First-principles data

Q: What does PBEsol give for a 2-atom W cluster on α-cristobalite SiO2(101) with 4.9 Si-CH3 per nm² (lowest form found, unreacted with the surface) (remark: the same calculation in r2SCAN+rVV10 missed its lab check)?
A: The ΔE per atom relative to bulk metal is 6.12 eV and the E$_{b}$/n relative to isolated gas-phase atoms (positive = bound) is 3.02 eV.

Task: estimate the PBEsol result for Pd_2 on Si(111):CH$_{3}$, one CH$_{3}$ per outermost Si atom (lowest-energy isomer identified, without surface reaction) (remark: the same calculation in r2SCAN+rVV10 missed its lab check; an atom lies within the surface; a lower flat form between the capping groups may have been missed; a much lower form may have been missed; rests on an intact structure that is metastable against reacting with the surface; a lower structure may have been missed; a cluster reacted with the surface in this method; the heaped form may be barely stable, or a saddle).
Answer: ΔE per atom relative to bulk metal 2.33 eV and E$_{b}$/n relative to isolated gas-phase atoms (positive = bound) 2.12 eV

Task: estimate the r²SCAN+rVV10 result for a 6-atom Co cluster on the bare m-HfO$_{2}$($\bar{1}$11) surface (lowest-energy isomer identified, without surface reaction) (remark: this method missed its lab check; the reference is hcp Co, though this method puts fcc lower).
Answer: ΔE per atom relative to bulk metal 1.60 eV

Q: What does RPBE give for a 6-atom Cu cluster on TiN(111), with a full layer of O in the places of the next N, and H on one O in three (lowest-energy isomer identified, without surface reaction) (remark: the same calculation in r2SCAN+rVV10 missed its lab check; rests on an intact structure that is metastable against reacting with the surface; an idealized termination)?
A: The ΔE per atom relative to bulk metal is 1.18 eV, the E$_{b}$/n relative to isolated gas-phase atoms (positive = bound) is 1.86 eV, the energy to split into supported clusters of 4 and 2 atoms is 2.10 eV and the energy to split into supported clusters of 3 and 3 atoms is 1.47 eV.